Calculated properties

formula, symmetry, functional, remark, mixing enthalpy with respect to R-3m RuCoNi2Si8 and R-3m RuCoPd2Si8 [meV atom⁻¹]
RuCoNiPdSi8, R3m, PET-OMat-S (machine-learned potential), doubtful: the cell and its end members may not have kept one structure, 3.081